DFT results

AlPO4 in I-4, No. 82, (001) in-plane biaxial strain of +2%, no out-of-plane cell relaxation | r²SCAN | static εr: 3.6; vs experiment: unstrained AlPO4 (phase not stated): static permittivity = 3 (microwave dielectric ceramic)
In2AlP2As in Imm2, -3% uniaxial strain along [010] | GGA-PBEsol (remark: doubtful) | static εr: 13.4